compound  symmetry  theory  result  observed
Mg₈Sb  No. 139  DFT (r2SCAN)  real part of the dielectric constant at a wavelength of 633 nm -24; ε″(633 nm) 13  -
RbKMgH₄  No. 63  DFT (r2SCAN)  hole mass parallel to the c-axis 1.2 m₀; effective mass of holes in the a direction 1.4 m₀; hole mass along the b-axis 18 m₀  -
MgPt₂Sn₂  No. 59  DFT (r2SCAN)  heat of formation -0.6 eV per atom  -
PtSO₄  No. 72  hybrid DFT (HSE06)  theoretical E_gap 3.1 eV  -
KV(SO₄)₂  No. 148  r2SCAN+U shifted to the HSE06 gap  ordinary refractive index at 589 nm 1.69; RI at 589 nm (along c) 1.68  -
NiSO4  Pnma  r2SCAN+U  S NQCC (absolute value) 1.97 MHz; position of the highest-frequency peak in the sulfur NQR spectrum 0.994 MHz  -
HfSe₃  No. 63  hybrid DFT (HSE06)  theoretical lowest direct bandgap 1.22 eV; theoretical fundamental gap including spin–orbit effects 0.73 eV; theoretical minimum direct band gap with spin-orbit coupling 1.15 eV  HfSe3 (ZrSe3 type, P21/m): optical gap = 1.02 eV (diffuse reflectance spectroscopy)
C₁₆H₂₄Cl₄CuN₂  No. 5  r2SCAN+rVV10  11 component of the elastic stiffness tensor in Voigt notation 12.3 GPa; 12 component of the elastic stiffness tensor in Voigt notation 6.7 GPa; 13 component of the elastic stiffness tensor in Voigt notation 9.3 GPa; 22 component of the elastic stiffness tensor in Voigt notation 18.2 GPa; 23 component of the elastic stiffness tensor in Voigt notation 12.1 GPa; 33 component of the elastic stiffness tensor in Voigt notation 18.7 GPa  -
Ba₄Cu₃O₆Se  No. 229  DFT (r2SCAN)  imaginary part of the interband dielectric function at 0.5 eV 5.9; imaginary part of the interband dielectric function at 0.75 eV 4.7; imaginary part of the interband dielectric function at 1 eV 5.2; imaginary part of the interband dielectric function at 1.25 eV 4.8; imaginary part of the interband dielectric function at 1.5 eV 2.5; imaginary part of the interband dielectric function at 2 eV 2.0  -
Ba2Ca3Rh2  C2/m  DFT (r2SCAN)  NN Ca–Rh separation 2.91 angstrom; NN Ba–Rh separation 3.00 angstrom  -
CePdGeH  No. 129  DFT (r2SCAN)  net spin moment 0.0 μB/atom  -
CuAl3Se5  P1  DFT (r2SCAN)  E(VB) − E(VB−1) 0.07 eV  -
Ba5Sb2P  C2/c  r2SCAN+rVV10  net spin magnetic moment including spin–orbit interaction 0.98 μB per formula unit  -
MgTiSiO₅  No. 1  r2SCAN with spin–orbit coupling  spin splitting of the valence band 0.00 meV; SOC-induced conduction-band spin splitting 0.00 meV  -
NiCo₃Se₄  No. 215  DFT (r2SCAN)  ωp 0.79 eV; vF,rms 1.28 ×10⁵ m/s; product of resistivity and mean free path 105 ×10⁻¹⁶ Ω m²  -
RbInAs2O7  P-1  DFT (r2SCAN)  rubidium 4p occupation number per atom 6.0; band center ε_4p − E_VBM of occupied Rb states -7.88 eV; indium 5s occupation number per atom 0.5; band center ε_5s − E_VBM of occupied In states -5.31 eV; indium 5p occupation number per atom 0.7; band center ε_5p − E_VBM of occupied In states -3.66 eV  -